Simulation summary

cubic Pd-In compound Pd₃In in No. 221, -0.8% uniaxial strain parallel to [110] by HSEsol => volume 15.5 Å³ per atom
rhombohedral PbB₂ZrS₆ in No. 148 by SevenNet-l3i5 (machine-learned potential) => volume 22.7 Å³ per atom
tetragonal K₂CaCdSb₂ (potassium calcium cadmium antimonide) in No. 115, +1.2% uniaxial strain parallel to [100] by HSE06 hybrid DFT => volume 35.3 Å³ per atom
tetragonal Cd-Pd-Au compound CdPdAu₆ in No. 139 by DFT (PBEsol) => volume 16.9 Å³ per atom